Calculated properties

| crystal | symmetry | system | functional | ionization energy [eV] |
|---|---|---|---|---|
| ordered Ge0.4Si0.6 | #15 | (110) surface plane, 9.3 Å film, hydrogen-capped | DFT-PBEsol | 4.74 |
| GeSi5 | #11 | (010) surface plane, 7.7 Å film, hydrogen-capped | DFT-r2SCAN | 4.83 |
| Tl2SeBr6 | I4/m | (101) surface, 5.9 Å film | DFT (LDA) | 6.92 |
| Sc2Te3 | #71 | (010) surface plane, 14.4 Å film | vdW-DF-cx | 4.86 |